According to r2SCAN meta-GGA, IrGaO$_4$ (P2$_1$/c) has a states at the Fermi level of 0.085 per eV per atom.